GGA-PBEsol run on TiHfSi₃Ge (space group Cm, no. 8), neutral vacant Ti site (Va(Ti)) (site 2 of 2), calculated in a cell of 24 atoms finished: DOS near EF (about ±0.4 eV) = 0.299 states/eV per atom
r²SCAN run on fcc Cu finished: DOS near EF (about ±0.4 eV) = 0.304 states/eV per atom, VRH shear modulus G = 57.26 GPa, modulus of elasticity (Hill average) = 153.8 GPa, c11 = 200.2 GPa, c12 = 144.5 GPa, c44 = 92.44 GPa; vs experimental value: shear modulus = 46 GPa (99.90% pure), Young's modulus = 130 GPa (fcc, 298 K), C11 = 170 GPa (fcc, single crystal, 298 K), C12 = 121 GPa (fcc, single crystal), C44 = 75.8 GPa (fcc, single crystal, listed beside 0 K calculations)
r²SCAN run on TaNb2MoAl12 (space group Pmmm), neutral Al vacancy (site 3 of 6), 32-atom cell finished: DOS near EF (about ±0.4 eV) = 0.255 states/eV per atom
GGA-PBE run on TiNb3Mo2C3 (space group P3m1), Ta substituting for Ti, 1 in 4 finished: DOS near EF (about ±0.4 eV) = 0.502 states/eV per atom
r²SCAN run on KBi2 (space group Fd-3m), neutral K-on-Bi antisite, 24-atom cell (remark: doubtful: the k-mesh, or the interpolation on it, may be too coarse) finished: DOS near EF (about ±0.4 eV) = 0.260 states/eV per atom
GGA-PBEsol run on PbInNb₆ (space group Pm-3, no. 200) finished: DOS near EF (about ±0.4 eV) = 1.256 states/eV per atom, maximum zone-centre vibrational frequency of the computational cell = 198.9 cm-1, mixing energy relative to Nb₃Pb and Nb₃In in the Pm-3n structure = 2.271 meV/atom
GGA-PBEsol run on Mg2MnB6 (space group C2/m), neutral Mg vacancy, 27-atom cell finished: DOS near EF (about ±0.4 eV) = 0.351 states/eV per atom, spin polarisation in the vicinity of the Fermi level = 7.59 %, largest atomic spin magnetic moment = 2.262 μB
revPBE run on BiIn (space group P4/nmm, no. 129) finished: DOS near EF (about ±0.4 eV) = 0.302 states/eV per atom